rutile TiO2 with 1 Hf for Ti in 8 formula units, (101) film clamped to the lattice of IrO2, space group P-1, the ideal rutile cell's axes, single domain at 0 K and fixed strain by DFT (LDA) (remark: the same calculation in r2SCAN+rVV10 missed its lab check; a very soft mode makes the permittivity uncertain normal to the film; for one orientation of the dopants; undoped rutile TiO2 comes out much too soft) => isotropic average of the static dielectric tensor 230, out-of-plane static dielectric constant 341, ε$_s$ along a 286, ε$_b$(0) 171, static relative permittivity along the c axis 232
the reaction AlH(CH3)2F* → AlH(CH3)2* + F* on Al-terminated Al3Ta(110) by optB88-vdW//rev-vdW-DF2 (remark: the same calculation in rev-vdW-DF2 missed its lab check) => transition-state energy relative to the adsorbed reactant 0.68 eV
cubic silicon (Si) (Fd-3m, No. 227), under a constant hydrostatic pressure of 4 GPa, in shear on (111) along [11-2], other stresses relaxed, stress and strain counted from the hydrostatic state by DFT-PBEsol (remark: not checked against measurements) => ideal shear strength τ$_{max}$ (first peak of true stress vs. strain) 5.94 GPa, engineering shear strain γ at the ideal shear strength 24.5 %
clean W(110), reaction [CH3S]* + MoCl5 → Cl* + [CH3S]MoCl4* at a full inhibitor layer of methanethiol (bound by MeSH → CH3S* + ½ H2; 8.1 per nm²), 1.48 nm² cell by optB88-vdW//r²SCAN+rVV10 (remark: not checked against measurements; a lower path may exist; from a constrained structure, not a true saddle) => TS energy relative to separated reactants 0.95 eV
wurtzite aluminum nitride, Fe substitutional on Al, charge +1, 4 unpaired electrons, no free-carrier scattering, 1e20 defects/cm³, averaged over directions by r²SCAN + T-matrix and Boltzmann transport (remark: this method missed its lab check on dopants that give free carriers; the defect's scattering is probably a little low; leaves out scattering by the defect's spin or reorientation; sensitive to a small gap between the defect's levels) => lattice thermal conductivity at 300 K with defect scattering from force-constant changes only 190 W m-1 K-1
an O vacancy in amorphous In2O3, 180-atom sample no. 3 by HSE06 (relaxed in HSE06) (remark: a learned potential made the glass; not checked against measurements; the RPA puts such levels lower in energy) => trap depth below E$_C$ of the (+2/0) level, with the energetically preferred site taken for each charge -0.54 eV
bare α-Al2O3(0001), etch step *AlCl + HCl(g) → *AlCl-Cl + H (on 1 O) (HCl splitting its H-Cl bond; once the site has reacted with 1 HCl), 1.37 nm² cell by transition-state theory on r²SCAN+rVV10 (remark: not checked against measurements; a barrierless path may exist) => log10 of the pseudo-first-order rate constant in s⁻¹ per free site, from the gas at 1 Torr and 250 °C 3.0, log10 of the pseudo-first-order rate constant in s⁻¹ per free site, from the gas at 1 Torr and 600 °C 2.7, base-10 logarithm of the forward rate constant in s⁻¹ at 25 °C, with the adsorbed state as the initial state -1.2, base-10 logarithm of the forward rate constant in s⁻¹ at 250 °C, with the adsorbed state as the initial state 4.6, base-10 logarithm of the forward rate constant in s⁻¹ at 600 °C, with the adsorbed state as the initial state 7.6
4H-SiC(0001) surface with each outermost Si atom capped by a single H, reaction Si-H* + Ru(EtCp)2 → Si-Ru(EtCp)* + EtCpH (Ru(EtCp)2 = bis(ethylcyclopentadienyl)ruthenium), 0.98 nm² cell by rev-vdW-DF2//r²SCAN+rVV10 (remark: r2SCAN+rVV10 missed its lab check on barriers; a lower path may exist; on the hexagonally stacked one of this polytype's two terraces; the saddle covers only part of the step; the saddle may be that of another motion) => TS energy relative to separated reactants 2.66 eV
Ru(0001)-p(2×2)-O (θ = 1/4, hcp sites), Cl atom (bonded to Ru of the surface) of reacted SOCl2 (split into OS (on Ru) and 2 × Cl (on Ru)), coverage 0.99 per nm² by RPBE ΔSCF on r²SCAN+rVV10 geometries (remark: not checked against measurements; other products may be lower) => Cl 2p3/2 core-level shift (CLS) from Cl bound to S in gas-phase SOCl$_2$ after conversion to the vacuum scale by adding the adsorbate-free surface's work function -4.20 eV
first activated complex in the rupture of the Si–N linkage of SiF$_3$-N(SiH$_3$)$_2$ (cluster representing silicon nitride) by H2O with the participation of H$_3$PO$_4$ in the aqueous phase, 3 further explicit waters, etchant at 1 mol/L, associative path; at this point: Si-O forms by ωB97M-V/SMD//B3LYP-D4 => Si–N(leaving group) Wiberg bond index 0.79, IAO-derived charge of the silicon center 2.02 e, IAO charge q(N) of the leaving atom -1.35 e, Wiberg bond index of the forming Si–O bond 0.19
Al/Nb co-substituted Pca2₁ HfO$_2$ (Al on 3.12% of cation sites, Nb on 3.12% of cation sites), stress-free, one quasi-random Hf30AlNbO64 cell by HSE06 on r²SCAN+rVV10 geometries (remark: not checked against measurements) => calculated band gap (counting any defect levels) 4.56 eV
K single atom + 2 V_Se2 (adjacent columns) in free-standing 1H-WSe$_2$ monolayer by HSE06+rVV10 on r²SCAN+rVV10 geometries (remark: not checked against measurements) => penetration barrier through the sheet from the landing site 1.92 eV
SiO$_2$ in the amorphous state, reaction Si-O + HCl → Si-Cl + H-O of one molecule with one Si-O bond, at one 1.63 Å bond picked for a low product, with the attacked Si bonded to 4 O, and the leaving O to 2 Si at an angle of 143° to the bond, before the molecule comes by r²SCAN+rVV10 (remark: a learned potential made the glass) => Bader charge on the attacked Si atom 3.27 e, QTAIM charge of the leaving O atom -1.62 e
amorphous In-Ga-Zn-O (In:Ga:Zn = 1:3:2), Zn atom (neighbours O at 1.87, 1.91 and 2.07 Å; nearest metal In at 2.93 Å; 2.19 Å from the defect) at an O vacancy (charge +1; the missing O was bonded to 2 In, 1 Ga and 1 Zn; nearest metals In at 2.1 Å, Zn at 2.2 Å, In at 2.4 Å, Ga at 3.0 Å and Zn at 3.1 Å) by HSE06 on r²SCAN geometries (remark: not checked against measurements; a learned potential made the glass; the isotropic part lacks core polarization; this form is never the stable one in HSE06) => A$_{iso}$(⁶⁷Zn) 175 MHz, zinc-67 principal hyperfine parameter A of smallest magnitude 166 MHz, intermediate-magnitude ⁶⁷Zn A-tensor principal component 168 MHz, ⁶⁷Zn hyperfine coupling A$_{zz}$ (largest-magnitude principal value) 190 MHz
the reaction TaH3Cp2* + H* → TaH2Cp2* + H2* on Si-terminated TaSi2(10-12) by rev-vdW-DF2 => stretched Ta-H bond length in the TS geometry (bond breaking) 2.19 Å, d(H–H) at the saddle point for the bond being formed 0.96 Å, ν$_{imag}$ of the transition state (magnitude, slab frozen) 537 cm^-1, Bader charge on the adsorbate in the transition state (net) -0.16 e, ZPE correction to the forward barrier -0.07 eV
cubic rhodium (Rh) (Fm-3m, No. 225), N interstitial, most stable site, N next to 6 Rh, N taken from NH3 with release of H2 by PBEsol on rescaled r²SCAN geometries (remark: the same calculation in r2SCAN missed its lab check on heats of solution) => solution energy E$_{sol}$ excluding zero-point energy 2.77 eV, ZPE-corrected solution energy (ZPE from r2SCAN) 2.35 eV